Calculated properties

formula & symmetry & system & functional & remark & radial distance R of the 4 nearest Te atoms from C [Å] & longitudinal force constant Φ$_L$(C–Te) for the 4 Te atoms nearest to C [eV/Å²] \\
\hline
ZnTe & F-43m & C on Zn's site, neutral & PBEsol & from a small supercell, whose images affect the defect strongly & 2.43 & 2.4 \\